Q: What does transition-state theory on HSE06-D3(BJ)//r²SCAN+rVV10 give for the etch step (*O)SiF3 + H2(g) → *OH + SiHF3(g) (H2 breaking the last Si-O back bond; once the site has reacted with 2 HF) on amorphous SiO2 with 4.1 OH per nm² (at the Si that starts bonded to F at 1.56, F at 1.57, F at 1.57 and O at 1.60 Å, whose 1.60 Å bond breaks, 1.45 nm² cell) (remark: r2SCAN+rVV10 missed its lab check on barriers; one patch of a glass that a learned potential made; one site of one small amorphous model; the surface is metastable, as it has a lower form)?
A: The log10 of the elementary-step rate per free surface site in s⁻¹ from the gas at p = 1 Torr and T = 25 °C is -36.0, the log10 of the elementary-step rate per free surface site in s⁻¹ from the gas at p = 1 Torr and T = 250 °C is -18.9 and the log10 of the elementary-step rate per free surface site in s⁻¹ from the gas at p = 1 Torr and T = 600 °C is -9.9.

Q: What does transition-state theory on HSE06-D3(BJ)//r²SCAN+rVV10 with a CCSD(T) cluster correction give for the etch step (*Ge)(*GeH)(*Si)Si(OH) + HF(g) → (*Ge)(*GeH)(*Si)SiF + H2O(g) (HF replacing OH) on OH/H-terminated Si0.5Ge0.5(100) (OH on Si and H on Ge in each dimer, alternating sides of the row) (Si site, nearest neighbors before the step: O 1.66 Å, Si 2.36 Å, Ge 2.40 Å, Ge 2.47 Å, bond broken: 1.66 Å, cell area: 1.22 nm²) (remark: r2SCAN+rVV10 missed its lab check on barriers; one random arrangement of the alloy)?
A: The log10 of the elementary-step rate per free surface site in s⁻¹ from the gas at p = 1 Torr and T = 25 °C is -9.9, the log10 of the elementary-step rate per free surface site in s⁻¹ from the gas at p = 1 Torr and T = 250 °C is -4.7, the log10 of the elementary-step rate per free surface site in s⁻¹ from the gas at p = 1 Torr and T = 600 °C is -1.9, the decadic logarithm of the barrier-crossing rate constant in s⁻¹ from the adsorbed state at 25 °C is -9.1, the decadic logarithm of the barrier-crossing rate constant in s⁻¹ from the adsorbed state at 250 °C is 0.1 and the decadic logarithm of the barrier-crossing rate constant in s⁻¹ from the adsorbed state at 600 °C is 4.9.

Task: estimate the transition-state theory on rev-vdW-DF2//r²SCAN+rVV10 result for the reaction Si2H6(g) → Si2H5* + H* (dissociative adsorption) at the two atoms of one dimer (bare Si and bare Si) on clean Si(001)-2×1 with +3.0% in-plane biaxial strain (2.51 nm² simulation cell) (remark: r2SCAN+rVV10 missed its lab check on barriers).
Answer: common logarithm of the barrier-crossing frequency per free site, in s⁻¹, from the gas at 1 Torr and 400 °C 3.9, common logarithm of the barrier-crossing frequency per free site, in s⁻¹, from the gas at 1 Torr and 600 °C 3.4, common logarithm of the barrier-crossing frequency per free site, in s⁻¹, from the gas at 1 Torr and 800 °C 3.1, common logarithm of the barrier-crossing frequency per free site, in s⁻¹, from the gas at 1 Torr and 1000 °C 2.9, log k (base 10, s⁻¹) referenced to the adsorbed state, T = 400 °C 10.5 and log k (base 10, s⁻¹) referenced to the adsorbed state, T = 600 °C 10.8

Task: estimate the transition-state theory on HSE06-D3(BJ)//r²SCAN+rVV10 result for the etch step (*Ge)2(*GeH)GeF + H2O(g) → (*Ge)(*GeH)GeF(OH) + *GeH (H2O breaking the Ge-Ge back bond) on Ge(100)(2×1) with two H atoms per dimer (one on each Ge) (lateral cell size: 1.28 nm²) (remark: r2SCAN+rVV10 missed its lab check on barriers).
Answer: log10 of the elementary-step rate per free surface site in s⁻¹ from the gas at p = 1 Torr and T = 25 °C -19.2, log10 of the elementary-step rate per free surface site in s⁻¹ from the gas at p = 1 Torr and T = 250 °C -10.1, log10 of the elementary-step rate per free surface site in s⁻¹ from the gas at p = 1 Torr and T = 600 °C -5.0, decadic logarithm of the barrier-crossing rate constant in s⁻¹ from the adsorbed state at 25 °C -16.2, decadic logarithm of the barrier-crossing rate constant in s⁻¹ from the adsorbed state at 250 °C -4.6 and decadic logarithm of the barrier-crossing rate constant in s⁻¹ from the adsorbed state at 600 °C 1.6

Q: What does transition-state theory on ωB97M-V//r²SCAN+rVV10 give for the etch step Cl2(g) → Cl (on 1 O) + Cl (on 1 Ti) (Cl2 breaking its Cl-Cl bond) on clean (101) surface of anatase TiO2 (in-plane supercell area: 1.16 nm2) (remark: not checked against measurements)?
A: The log10 of the gas-surface reaction rate per open site in s⁻¹ at 1 Torr and 25 °C, gas phase as the initial state is -9.3, the log10 of the gas-surface reaction rate per open site in s⁻¹ at 1 Torr and 250 °C, gas phase as the initial state is -4.3, the log10 of the gas-surface reaction rate per open site in s⁻¹ at 1 Torr and 600 °C, gas phase as the initial state is -1.5, the common logarithm of the elementary-step rate constant in s⁻¹ at 25 °C, referenced to the adsorbed state is -6.2, the common logarithm of the elementary-step rate constant in s⁻¹ at 250 °C, referenced to the adsorbed state is 1.5 and the common logarithm of the elementary-step rate constant in s⁻¹ at 600 °C, referenced to the adsorbed state is 5.7.